First-principles data

Within r2SCAN+D3(BJ), SrGaAlTe4 (P4/nbm, #125) is found to have an E_f of -0.94 eV per atom.
Within DFT-HSE06, Pt3Cu2Ge (Cmmm, #65) is found to have an incompressibility of 201 GPa.